| Crystal | Space group | Functional | V/N [Å^3/atom] |
|---|---|---|---|
| SnSi3C4 | #215 | DFT-PBE | 11.8 |